Calculated properties

At the ωB97M-V/C-PCM//B3LYP-D4 with no outer waters level, the complexation equilibrium [CrCl(H2O)5]²⁺ + Cl⁻ ⇌ [CrCl2(H2O)4]⁺ + H2O in water (remark: the same calculation in ωB97M-V/SMD missed its lab check) shows a common logarithm of the equilibrium binding constant at 25 °C of 11.6. At the ωB97M-V/C-PCM//B3LYP-D4 with no outer waters level, the reaction [Cu(H2O)6]²⁺ + HPO4²⁻ ⇌ [Cu(HPO4)(H2O)4] + 2 H2O in aqueous solution (ligand, in any protonation state: phosphate) (remark: the same calculation in ωB97M-V/SMD missed its lab check) shows a common logarithm of the equilibrium binding constant at 25 °C of 24.0. According to r2SCAN-D4/SMD//B3LYP-D4 with 12 explicit outer waters, the aqueous-phase reaction [Cd(H2O)7]²⁺ + C3H4N2 → [Cd(C3H4N2)(H2O)5]²⁺ + 2 H2O (ligand, in any protonation state: pyrazole) (remark: the same calculation in ωB97M-V/SMD missed its lab check; the method's mean absolute error on like measurements is 1.9 log units) has a common logarithm of the equilibrium binding constant at 25 °C of 3.4. At the ωB97M-V/SMD//B3LYP-D4 with no outer waters level, the aqueous equilibrium [Cu(C3H4N2)(OH)] + C3H3N2⁻ ⇌ [Cu(C3H3N2)2]⁻ + H2O (ligand, in any protonation state: pyrazole) (remark: this method missed its lab check; the method's mean absolute error on like measurements is 8.1 log units) shows a common logarithm of the equilibrium binding constant at 25 °C of 8.7 and a standard Gibbs free energy of reaction at 25 °C of -49.7 kJ mol⁻¹. According to PBE0-D3(BJ)/SMD//B3LYP-D4 with no outer waters, the aqueous-phase conversion of [In(H2O)6]³⁺ to [In(C3H5NO2S)(H2O)4]⁺ by uptake of C3H5NO2S²⁻ and loss of 2 H2O (ligand, in any protonation state: L-cysteinate) (remark: the same calculation in ωB97M-V/SMD missed its lab check; the method's mean absolute error on like measurements is 8.8 log units) has a common logarithm of the equilibrium binding constant at 25 °C of 40.7. According to PBE0-D3(BJ)/SMD//B3LYP-D4 with no outer waters, the aqueous-phase conversion of [Ru(H2O)6]³⁺ to [Ru(C4H4O6)(H2O)4]⁺ by uptake of C4H4O6²⁻ and loss of 2 H2O (ligand, in any protonation state: L-tartrate) (remark: the same calculation in ωB97M-V/SMD missed its lab check; the method's mean absolute error on like measurements is 8.8 log units) has a common logarithm of the equilibrium binding constant at 25 °C of 25.1. According to ωB97M-V/SMD//B3LYP-D4 with 12 explicit outer waters plus a DLPNO-CCSD(T) correction found without them, the formation of [HfCl4(H2O)2] from [HfCl3(H2O)5]⁺ and Cl⁻ in aqueous solution with release of 3 H2O (remark: the same calculation in ωB97M-V/SMD missed its lab check; the method's mean absolute error on like measurements is 2.3 log units) has a common logarithm of the equilibrium binding constant at 25 °C of 3.1. At the PBE0-D3(BJ)/SMD//B3LYP-D4 with 12 explicit outer waters level, the aqueous-phase conversion of [Al(H2O)6]³⁺ to [Al(C6H4O2)(H2O)4]⁺ by uptake of C6H4O2²⁻ and loss of 2 H2O (ligand, in any protonation state: catecholate) (remark: the same calculation in ωB97M-V/SMD missed its lab check; the method's mean absolute error on like measurements is 2.2 log units) shows a common logarithm of the equilibrium binding constant at 25 °C of 19.6. At the ωB97M-V/SMD//B3LYP-D4 with 12 explicit outer waters level, the solution-phase equilibrium C5H10NO2S⁻ + [Ni(H2O)6]²⁺ ⇌ [Ni(C5H10NO2S)(H2O)3]⁺ + 3 H2O (solvent: water) (ligand, in any protonation state: L-methioninate) (remark: this method missed its lab check; the method's mean absolute error on like measurements is 1.8 log units) shows a common logarithm of the equilibrium binding constant at 25 °C of 9.6 and a standard Gibbs free energy of reaction at 25 °C of -55.0 kJ mol⁻¹. At the ωB97M-V/SMD//B3LYP-D4 with no outer waters level, the reaction [Co(H2O)6]³⁺ + C6H4N3⁻ ⇌ [Co(C6H4N3)(H2O)5]²⁺ + H2O in aqueous solution (ligand, in any protonation state: benzotriazole) (remark: this method missed its lab check; the method's mean absolute error on like measurements is 8.1 log units; a ligand is largely a radical, so the oxidation state is only formal) shows a common logarithm of the equilibrium binding constant at 25 °C of 25.0 and a standard Gibbs free energy of reaction at 25 °C of -142.7 kJ mol⁻¹. According to r2SCAN-D4/SMD//B3LYP-D4 with 12 explicit outer waters, the aqueous equilibrium [SbF3(H2O)2] + F⁻ ⇌ [SbF4(H2O)]⁻ + H2O (remark: the same calculation in ωB97M-V/SMD missed its lab check; the method's mean absolute error on like measurements is 1.9 log units) has a common logarithm of the equilibrium binding constant at 25 °C of 2.3. At the ωB97M-V/C-PCM//B3LYP-D4 with no outer waters level, the reaction [Cu(H2O)6]²⁺ + C6H4O2²⁻ ⇌ [Cu(C6H4O2)(H2O)2] + 4 H2O in aqueous solution (ligand, in any protonation state: catecholate) (remark: the same calculation in ωB97M-V/SMD missed its lab check; a ligand is largely a radical, so the oxidation state is only formal) shows a common logarithm of the equilibrium binding constant at 25 °C of 41.1. According to LC-ωPBE-D3(BJ)/SMD//B3LYP-D4 with no outer waters, the aqueous equilibrium [SiF4(H2O)2] + F⁻ ⇌ [SiF5(H2O)]⁻ + H2O (remark: the same calculation in ωB97M-V/SMD missed its lab check; the method's mean absolute error on like measurements is 8.8 log units) has a common logarithm of the equilibrium binding constant at 25 °C of 20.9. According to ωB97M-V/SMD//B3LYP-D4 with 12 explicit outer waters, [Fe(H2O)6]²⁺ + C6H5N3 ⇌ [Fe(C6H5N3)(H2O)5]²⁺ + H2O in water (ligand, in any protonation state: benzotriazole) (remark: this method missed its lab check; the method's mean absolute error on like measurements is 1.8 log units) has a common logarithm of the equilibrium binding constant at 25 °C of 0.7 and a standard Gibbs free energy of reaction at 25 °C of -4.1 kJ mol⁻¹. According to r2SCAN-D4/SMD//B3LYP-D4 with 12 explicit outer waters, the reaction [Pd(H2O)4]²⁺ + C3H2O4²⁻ ⇌ [Pd(C3H2O4)(H2O)2] + 2 H2O in aqueous solution (ligand, in any protonation state: malonate) (remark: the same calculation in ωB97M-V/SMD missed its lab check; the method's mean absolute error on like measurements is 1.9 log units; a structure keeps a stray imaginary mode) has a common logarithm of the equilibrium binding constant at 25 °C of 10.6. According to ωB97M-V/C-PCM//B3LYP-D4 with no outer waters, the stepwise complex formation equilibrium [YF3(H2O)4] + F⁻ ⇌ [YF4(H2O)3]⁻ + H2O in aqueous medium (remark: the same calculation in ωB97M-V/SMD missed its lab check) has a common logarithm of the equilibrium binding constant at 25 °C of 12.4. According to r2SCAN-D4/SMD//B3LYP-D4 with 12 explicit outer waters, [Pt(NH3)2(H2O)2]²⁺ + NH3 ⇌ [Pt(NH3)3(H2O)]²⁺ + H2O in water (remark: the same calculation in ωB97M-V/SMD missed its lab check; the method's mean absolute error on like measurements is 1.9 log units) has a common logarithm of the equilibrium binding constant at 25 °C of 9.6. At the LC-ωPBE-D3(BJ)/SMD//B3LYP-D4 with no outer waters level, [Au(H2O)2]⁺(aq) + C2H4NO2⁻(aq) ⇌ [Au(C2H4NO2)(H2O)](aq) + H2O (ligand, in any protonation state: glycinate) (remark: the same calculation in ωB97M-V/SMD missed its lab check; the method's mean absolute error on like measurements is 8.8 log units) shows a common logarithm of the equilibrium binding constant at 25 °C of 16.2. At the r2SCAN-D4/SMD//B3LYP-D4 with no outer waters level, [In(H2O)6]³⁺ + C2H4N4 ⇌ [In(C2H4N4)(H2O)5]³⁺ + H2O in water (ligand, in any protonation state: 3-amino-1,2,4-triazole) (remark: the same calculation in ωB97M-V/SMD missed its lab check; the method's mean absolute error on like measurements is 8.8 log units) shows a common logarithm of the equilibrium binding constant at 25 °C of 4.4. According to ωB97M-V/C-PCM//B3LYP-D4 with no outer waters, the reaction [Pd(H2O)4]²⁺ + C2O4²⁻ ⇌ [Pd(C2O4)(H2O)2] + 2 H2O in aqueous solution (ligand, in any protonation state: oxalate) (remark: the same calculation in ωB97M-V/SMD missed its lab check) has a common logarithm of the equilibrium binding constant at 25 °C of 36.2. According to PBE0-D3(BJ)/SMD//B3LYP-D4 with 12 explicit outer waters, the aqueous equilibrium [Ru(H2O)6]³⁺ + C6H6NO6³⁻ ⇌ [Ru(C6H6NO6)(H2O)2] + 4 H2O (ligand, in any protonation state: nitrilotriacetate) (remark: the same calculation in ωB97M-V/SMD missed its lab check; the method's mean absolute error on like measurements is 2.2 log units) has a common logarithm of the equilibrium binding constant at 25 °C of 29.6. At the LC-ωPBE-D3(BJ)/SMD//B3LYP-D4 with no outer waters level, [Pt(H2O)4]²⁺ + NH2OH ⇌ [Pt(NH2OH)(H2O)3]²⁺ + H2O in water (ligand, in any protonation state: hydroxylamine) (remark: the same calculation in ωB97M-V/SMD missed its lab check; the method's mean absolute error on like measurements is 8.8 log units) shows a common logarithm of the equilibrium binding constant at 25 °C of 14.0. According to PBE0-D3(BJ)/SMD//B3LYP-D4 with no outer waters, the aqueous equilibrium [CdF3(H2O)2]⁻ + F⁻ ⇌ [CdF4]²⁻ + 2 H2O (remark: the same calculation in ωB97M-V/SMD missed its lab check; the method's mean absolute error on like measurements is 8.8 log units) has a common logarithm of the equilibrium binding constant at 25 °C of 8.4. At the LC-ωPBE-D3(BJ)/SMD//B3LYP-D4 with no outer waters level, [Cr(H2O)6]³⁺ + C2H3N3 ⇌ [Cr(C2H3N3)(H2O)5]³⁺ + H2O in water (ligand, in any protonation state: 1,2,4-triazole) (remark: the same calculation in ωB97M-V/SMD missed its lab check; the method's mean absolute error on like measurements is 8.8 log units) shows a common logarithm of the equilibrium binding constant at 25 °C of 4.6. At the LC-ωPBE-D3(BJ)/SMD//B3LYP-D4 with no outer waters level, the aqueous equilibrium [In(C2H7NO)(H2O)4]³⁺ + C2H7NO ⇌ [In(C2H7NO)2(H2O)2]³⁺ + 2 H2O (ligand, in any protonation state: ethanolamine) (remark: the same calculation in ωB97M-V/SMD missed its lab check; the method's mean absolute error on like measurements is 8.8 log units) shows a common logarithm of the equilibrium binding constant at 25 °C of 9.6. According to r2SCAN-D4/SMD//B3LYP-D4 with no outer waters, the aqueous-phase ligand exchange [Cu(H2O)6]²⁺ + SO4²⁻ → [Cu(SO4)(H2O)5] + H2O (ligand, in any protonation state: sulfate) (remark: the same calculation in ωB97M-V/SMD missed its lab check; the method's mean absolute error on like measurements is 8.8 log units) has a common logarithm of the equilibrium binding constant at 25 °C of 14.3. At the ωB97M-V/SMD//B3LYP-D4 with 12 explicit outer waters level, aqueous complex formation ([Al(C2H3O2)(H2O)5]^2+ + C2H3O2^- = [Al(C2H3O2)2(H2O)4]^+ + H2O) (ligand, in any protonation state: acetate) (remark: this method missed its lab check; the method's mean absolute error on like measurements is 1.8 log units) shows a common logarithm of the equilibrium binding constant at 25 °C of 1.2 and a standard Gibbs free energy of reaction at 25 °C of -6.9 kJ mol⁻¹. According to r2SCAN-D4/SMD//B3LYP-D4 with no outer waters, the aqueous equilibrium [Pd(H2O)4]²⁺ + C3H4N2 ⇌ [Pd(C3H4N2)(H2O)3]²⁺ + H2O (ligand, in any protonation state: imidazole) (remark: the same calculation in ωB97M-V/SMD missed its lab check; the method's mean absolute error on like measurements is 8.8 log units) has a common logarithm of the equilibrium binding constant at 25 °C of 13.9. According to ωB97M-V/SMD//B3LYP-D4 with 12 explicit outer waters, the aqueous equilibrium [Mn(H2O)6]²⁺ + Cl⁻ ⇌ [MnCl(H2O)5]⁺ + H2O (remark: this method missed its lab check; the method's mean absolute error on like measurements is 1.8 log units) has a common logarithm of the equilibrium binding constant at 25 °C of -0.6 and a standard Gibbs free energy of reaction at 25 °C of 3.5 kJ mol⁻¹. According to LC-ωPBE-D3(BJ)/SMD//B3LYP-D4 with no outer waters, the formation of [Pb(HO2)3]⁻ from [Pb(HO2)(H2O2)(OH)] and HO2⁻ in aqueous solution with release of H2O (ligand, in any protonation state: peroxide) (remark: the same calculation in ωB97M-V/SMD missed its lab check; the method's mean absolute error on like measurements is 8.8 log units) has a common logarithm of the equilibrium binding constant at 25 °C of 9.8. According to ωB97M-V/C-PCM//B3LYP-D4 with no outer waters, the aqueous equilibrium [Sn(H2O)5]²⁺ + Cl⁻ ⇌ [SnCl(H2O)3]⁺ + 2 H2O (remark: the same calculation in ωB97M-V/SMD missed its lab check) has a common logarithm of the equilibrium binding constant at 25 °C of 11.8. According to ωB97M-V/C-PCM//B3LYP-D4 with no outer waters, the reaction [Ga(H2O)6]³⁺ + H2PO2⁻ ⇌ [Ga(H2PO2)(H2O)5]²⁺ + H2O in aqueous solution (ligand, in any protonation state: hypophosphite) (remark: the same calculation in ωB97M-V/SMD missed its lab check) has a common logarithm of the equilibrium binding constant at 25 °C of 20.8.